formula & case & functional & remark & Fermi level above the 4H-SiC VBM at which charge states 0 and -1 have equal formation energy [eV] & Fermi level above the 4H-SiC VBM at which charge states -1 and -2 have equal formation energy [eV] \\
\hline
V_C near the nitrided SiO$_2$/4H-SiC interface on the polar faces & 5.8 Å into the 4H-SiC from interface 2, the C face, (000-1), of 4H-SiC against nitrided SiO2, at a site bonded to 4 Si & HISS & one site in one model; a metastable level in HSE06; the same calculation in HSE06 missed its lab check & 3.27 & 3.15 \\